| crystal | space group | theory | alloy formation enthalpy from the P2/c parent compounds ZrTiO$_4$ and HfTiO$_4$ [meV atom⁻¹] |
|---|---|---|---|
| monoclinic Hf1 O8 Ti2 Zr1 | P2 | GGA-PBEsol | 0.034 |